Calculated properties

Crystal & Method & Remark & Result \\
\hline
a-Al$_{0.47}$Y$_{0.26}$Si$_{0.14}$B$_{0.13}$O$_{0.92}$N$_{0.433}$ & DFT-r2SCAN & a learned potential made the glass & static dielectric constant 11.4 \\
amorphous Ge8S83Se9 & r2SCAN with HSE06's shift & a learned potential made the glass; this method failed a lab check: Tauc gap, between like materials & theoretical Tauc gap 2.40 eV \\
amorphous 84.6SnO$_{2}$·5.5Al$_{2}$O$_{3}$·4.4In$_{2}$O$_{3}$·5.5ZnO & r2SCAN+rVV10 & a learned potential made the glass & density 6.338 g/cm³; Young's modulus 122 GPa; mean coordination of the cations 5.78; mean bond length 2.056 Å; formation energy -1.87 eV/atom \\
amorphous Si35N33H21C11 at 2.658 g/cm³ & r2SCAN+rVV10 & a learned potential made the glass & Young's modulus 206 GPa; mean bond length 1.798 Å; formation energy -0.625 eV/atom; pressure -1.7 GPa \\
amorphous Ta51Al29Nb20 oxide & r2SCAN+rVV10 & a learned potential made the glass & density 5.958 g/cm³; Young's modulus 89.2 GPa; mean coordination of the cations 5.30; mean bond length 1.919 Å; formation energy -3.02 eV/atom \\
amorphous 75SiO$_{2}$·25BaO & DFT-r2SCAN & a learned potential made the glass & static dielectric constant 7.07 \\
amorphous 29Al$_{2}$O$_{3}$·23.7La$_{2}$O$_{3}$·36.6HfO$_{2}$·10.7ZrO$_{2}$ & r2SCAN with HSE06's shift & a learned potential made the glass & theoretical Tauc gap 5.59 eV; refractive index at 633 nm 1.967 \\
a-SiO$_{1.455}$N$_{0.364}$ & r2SCAN+rVV10 & a learned potential made the glass & density 2.509 g/cm³; Young's modulus 105 GPa; mean coordination of the cations 3.99; mean bond length 1.652 Å; formation energy -2.49 eV/atom \\
a-Si$_{56}$N$_{39}$O$_{5}$ (2.488 g/cm3) & r2SCAN with HSE06's shift & a learned potential made the glass; this method failed a lab check: refractive index & refractive index at 633 nm 2.699 \\
amorphous 66.7HfO$_{2}$·18.7Lu$_{2}$O$_{3}$·14.7La$_{2}$O$_{3}$ & r2SCAN+rVV10 & a learned potential made the glass & density 8.591 g/cm³; Young's modulus 123 GPa; mean coordination of the cations 6.39; mean bond length 2.232 Å; formation energy -3.76 eV/atom \\
a-Si$_{48}$N$_{52}$ (2.686 g/cm3) & r2SCAN+rVV10 & a learned potential made the glass & Young's modulus 209 GPa; mean bond length 1.822 Å; formation energy -0.891 eV/atom; pressure -6.9 GPa \\
amorphous Si62Mg17Y11B10 oxynitride with 20% N & DFT-r2SCAN & a learned potential made the glass & static dielectric constant 7.40 \\